First-principles data

[DD-r²SCAN] monoclinic ZrO2 (space group P21/c), S on O's site, on the O site with 3 Zr neighbours at a mean 2.09 Å, net spin 0 μB at charge +4 and 1 μB at charge +3 (remark: it has rearranged away from the named sites; one charge is never the lowest (negative U)): ΔQ (+4/+3) = 5.03 amu^½ Å, ΔR_max between charge states +4 and +3 = 0.62 Å
[r2SCAN] amorphous indium gallium zinc oxide (In:Ga:Zn = 3:1:1 in atomic ratio) with interstitial oxygen, at a site where it rests at charge 0 as a peroxide ion, with O bonded to In at 2.26 Å, In at 2.29 Å, In at 2.31 Å, and O bonded to In at 2.27 Å, In at 2.28 Å, Fermi level at the conduction band minimum, against ½O2 (remark: a learned potential made the glass; not checked against measurements, and a related check on crystals missed; one site in one model): E_form, charge state 0 = 0.22 eV, E_form, charge state -2 = 0.08 eV
[r²SCAN molecular dynamics] amorphous SiO2 with 4.1 Si-CH3 per nm², recoil ejection of O from the surface, T = 0 K, cell area A = 1.45 nm², E_recoil = 10.5 eV, outward and ⊥ surface, O bound to 2 substrate Si atoms, height −1.86 Å relative to the topmost atom, single trajectory (remark: a learned potential made the glass): spin moment inside the atomic spheres of the oxygen at 4.95 fs = 0.00 Bohr magnetons, spin moment inside the atomic spheres of the oxygen at 11.02 fs = 0.00 Bohr magnetons, spin moment inside the atomic spheres of the oxygen at 19.48 fs = 0.17 Bohr magnetons, spin moment inside the atomic spheres of the oxygen at 31.48 fs = 1.33 Bohr magnetons, spin moment inside the atomic spheres of the oxygen at 47.98 fs = 1.48 Bohr magnetons, spin moment inside the atomic spheres of the oxygen at 65.98 fs = 1.53 Bohr magnetons
[HSE06 (partly with r²SCAN force constants) + Boltzmann transport (3- and 4-phonon and isotope scattering)] wurtzite GaN (space group P63mc) (remark: only informally compared with measurements): in-plane (⊥ c) lattice thermal conductivity at 300 K = 241 W/m-K, c-axis lattice thermal conductivity κ_L at 300 K = 233 W/m-K; vs measured: thermal conductivity = 200 W/(m K) (along c)
[B3LYP-D4/C-PCM with no outer waters] aqueous C3H5O3⁻, singlet, protonated at alcohol O; ligand, in any protonation state: L-lactate: maximum harmonic frequency ω_max = 3567 1/cm
[r²SCAN on r²SCAN+rVV10 geometries] clean Rh(111), N atom (bonded to 3 Rh of the surface) of adsorbed atomic N, surface coverage 1.01 nm⁻²: net Bader charge of the nitrogen atom in the ground state = -0.67 e, N Bader charge (core-hole state, incl. hole charge) = -0.79 e, adsorbate's uptake of Bader electrons in response to core ionisation (overstates the charge transfer) = 1.12
[r2SCAN] an N dangling bond (backed by two Si) near the interface of Si3N4 on Si(001), 3.0 Å into the amorphous Si3N4 from interface 1, total charge 0, reaction: N• + H2 → N-H + H (remark: one path at one site in one model; the released atom ends up bonded, not free; an end point may not be fully relaxed; only H's modes are counted; not checked against measurements): ZPE correction to the forward barrier (H) = -0.133 eV, ZPE correction to the forward barrier (D) = -0.094 eV, ZPE correction to the reverse activation energy (H) = -0.184 eV, zero-point correction to the reverse barrier with deuterium = -0.130 eV, ZPE correction to the reaction energy (H) = 0.052 eV, zero-point energy correction to the reaction energy, with deuterium = 0.036 eV
[transition-state theory with Eckart tunneling on PBE0-D3(BJ)//ωB97X-D3(BJ)] the gas-phase reaction WF6 + Si(OCH3)(OSiH3)3 → W(CH3O)F5 + SiF(OSiH3)3, second reactant: a molecular model of a methoxy group; surface modeled: silica (remark: not checked against measurements; part of the path wasn't followed, so the barrier may be higher): log10 of the high-pressure-limit rate constant (cm³ molecule⁻¹ s⁻¹) at 100 °C = -25.6, log10 of the high-pressure-limit rate constant (cm³ molecule⁻¹ s⁻¹) at 200 °C = -23.7, log10 of the high-pressure-limit rate constant (cm³ molecule⁻¹ s⁻¹) at 300 °C = -22.5, log10 of the high-pressure-limit rate constant (cm³ molecule⁻¹ s⁻¹) at 400 °C = -21.6
[r²SCAN+rVV10] TiO2 (anatase, 8 f.u. cell, 5 Hf in place of Ti), SQS, no configurational averaging, zero stress, space group: P2 (remark: not checked against measurements): normalized projection of the VBM onto O atoms = 0.97, CBM Ti fraction = 0.80, CBM Hf fraction = 0.16
[RPBE ΔSCF on r²SCAN+rVV10 geometries] clean Ir(111), O atom (bonded to Ru) of intact adsorbed RuO4, surface coverage 0.98 nm⁻² (remark: not checked against measurements; at best metastable, as a reacted form is lower): O 1s XPS chemical shift referenced to O bonded to Ru in the free RuO4 molecule after addition of the adsorbate-free surface's work function = -4.59 eV
[r²SCAN with a full core hole] Ga2O3 with an amorphous structure, O atom (neighbours Ga at 1.85 Å (which has 4 O), Ga at 1.85 Å (4 O), Ga at 1.93 Å (5 O)), quenched structure 3, no defects, broadening of 1 eV, energy axis shifted so the ZnO peak matches experiment (remark: such values missed their lab check; a learned potential made the glass): E_onset (O K-edge, σ = 0.25 Mb) = 533.30 eV, O K-edge absorption centroid position in the 528–548 eV window = 538.98 eV, O K-edge XAS peak position (1st of 4 peaks) = 534.9 eV, hν at the 2nd of 4 O K-edge absorption maxima = 537.4 eV, photon energy at the 3rd of 4 O K-edge absorption maxima = 538.9 eV, E_peak (O K-edge XAS, peak 4 of 4) = 543.4 eV
[transition-state theory on r²SCAN+rVV10 (no better than guessing on published processes)] clean Cu(111) compared with amorphous SiO2 with an OH density of 4.1 nm⁻², initial uptake of tetraisopropoxohafnium after the inhibitor (dimethylamino)trimethylsilane (100 Pa; a layer with a one-molecule gap in each cell wherever it stays), gas-phase precursor at a pressure of 10 Pa (remark: this method missed its lab check on sticking probabilities; first steps on ideal surfaces, not a film's selectivity; one patch of a glass that a learned potential made; the slab has a lower form; this approach missed its lab check on selectivity; uptake on Cu(111) may be too high; uptake on SiO2 is rough): log10 of the relative uptake rate on Cu(111) versus SiO2 at 150 °C = 0.5, log10 of the relative uptake rate on Cu(111) versus SiO2 at 250 °C = 2.0
[HSE06] an O vacancy with added N near the interface of amorphous SiO2 on amorphous InGaZnO4, 6.4 Å into the amorphous InGaZnO4 from interface 1 (remark: one site in one model): total spin magnetic moment (q = +1) = 0.00 Bohr magnetons, shortest interatomic distance from the N atom to a bonded neighbour, O, charge state +1 = 1.494 Å, IAO-based partial atomic charge on N at total charge +1 = -0.73 e
[ωB97M-V//r²SCAN+rVV10] amorphous Al2O3 with 7.2 OH per nm², reaction OctSH → C8H17S* + H* (by S-H scission; OctSH = 1-octanethiol), 2.22 nm² cell (remark: r2SCAN+rVV10 missed its lab check on barriers; one patch of a glass that a learned potential made; the slab has a lower form): activation barrier from the adsorbed state = 0.84 eV, transition-state energy relative to the separated reactants = -0.54 eV
[RPBE] a Ga dangling bond (backed by three N) near the interface of SiO2 on the polar faces of Al0.25Ga0.75N, 0.6 Å into the Al0.25Ga0.75N from interface 1, the metal face, (0001), of Al0.25Ga0.75N against SiO2, total charge 0, reaction: Ga• + HF → Ga-F + H (remark: one path at one site in one model; the released atom ends up bonded, not free; an end point may not be fully relaxed; a doubtful saddle; no saddle lies above both ends; more than one step, with one saddle converged; not checked against measurements): apparent reaction barrier measured from the isolated neutral dangling bond and gaseous HF = -0.13 eV
[PBE0-D3(BJ)//ωB97X-D3(BJ)] the gas-phase dissociative electron attachment e⁻ + HfFCl → HfCl⁻ + F (remark: not checked against measurements): thermochemical threshold at 0 K = 6.24 eV